First-principles data

As8Bi7S24W in P1, No. 1 by r2SCAN+rVV10 => shear modulus 18 GPa, Young's modulus 48 GPa
CoFeZr4 in I422, No. 97 by r2SCAN meta-GGA => shear modulus 32 GPa, Young's modulus 87 GPa
Cu8SiZn2 in C2/m, No. 12 by r2SCAN meta-GGA => shear modulus 50 GPa, Young's modulus 136 GPa
Cs3Mg2Cl7 in I4/mmm by r2SCAN+rVV10 => shear modulus 10 GPa, Young's modulus 28 GPa
GeNTa3 in Cmcm, No. 63 by r2SCAN meta-GGA => shear modulus 105 GPa, Young's modulus 276 GPa
LiSbZn in F-43m, No. 216 by r2SCAN meta-GGA => shear modulus 32 GPa, Young's modulus 78 GPa
CaClHO in P63mc, No. 186 by r2SCAN+rVV10 => shear modulus 23 GPa, Young's modulus 61 GPa
Pd2Si2Y in I4/mmm, No. 139 by DFT (PBEsol) => shear modulus 59 GPa, Young's modulus 155 GPa
GaGeHf2 in P21/m, No. 11 by r2SCAN meta-GGA => shear modulus 81 GPa, Young's modulus 204 GPa
Cd11CuHg12O24 in C2/m, No. 12 by r2SCAN meta-GGA => shear modulus 19 GPa, Young's modulus 50 GPa
Heusler LiNi2Sn by r2SCAN meta-GGA => shear modulus 30 GPa, Young's modulus 84 GPa
Al2S3 in R-3m, No. 166 by r2SCAN+rVV10 => shear modulus 27 GPa, Young's modulus 69 GPa
Hf2O7Y2 pyrochlore by r2SCAN+rVV10 => shear modulus 104 GPa, Young's modulus 263 GPa
MnPd15Se32 in P-1, No. 2 by r2SCAN meta-GGA => shear modulus 30 GPa, Young's modulus 74 GPa
GeNNi2Sr2 in Immm, No. 71 by r2SCAN+rVV10 => shear modulus 40 GPa, Young's modulus 104 GPa
Au5GaMg in P4/mmm, No. 123 by r2SCAN meta-GGA => shear modulus 24 GPa, Young's modulus 67 GPa
RuSbZr in F-43m, No. 216 by r2SCAN+rVV10 => shear modulus 51 GPa, Young's modulus 137 GPa
UC5O6N2H2 in C2/c, No. 15 by r2SCAN+rVV10 => shear modulus 20 GPa, Young's modulus 49 GPa
La2Co2Ag in Cmmm by r2SCAN meta-GGA => shear modulus 20 GPa, Young's modulus 54 GPa
AsO3Y in R3m, No. 160 by r2SCAN meta-GGA => shear modulus 22 GPa, Young's modulus 59 GPa
CHf3Si in Cmcm, No. 63 by DFT (PBEsol) => shear modulus 103 GPa, Young's modulus 257 GPa
Ag2In2TeS3 in C2 by r2SCAN meta-GGA => shear modulus 15 GPa, Young's modulus 40 GPa
AgAlCa2 in Cmcm, No. 63 by DFT-LDA => shear modulus 17 GPa, Young's modulus 46 GPa
Mg2RuZn3 in R-3m by r2SCAN meta-GGA => shear modulus 49 GPa, Young's modulus 127 GPa